r²SCAN+D3(BJ) gives Se substituting for S (next to 2 Ta and 1 W) in Ta3WS6Te2 (P1) (1 in 24) a N(E) within ~0.4 eV of EF of 0.499 states/eV per atom.
SG4 predicts that a neutral Zn-on-Sb antisite defect (Zn_Sb) (site 2 of 3) in Y₂ZnSb₄ (P4̄m2) (28-atom supercell) has a N(E) within ~0.4 eV of EF of 0.332 states/eV per atom.
r2SCAN predicts that a substitutional Ga impurity at the Sn site (Ga_Sn) (10-fold site) in Ti₇Sn₄ (C2/m) (substituted fraction x = 1/12) has a N(E) within ~0.4 eV of EF of 0.941 states/eV per atom.
r2SCAN gives a substitutional Bi impurity at the Te site (Bi_Te) in Hf₃S₃Se₂Te (P3m1) (substituted fraction x = 1/4) a N(E) within ~0.4 eV of EF of 0.189 states/eV per atom.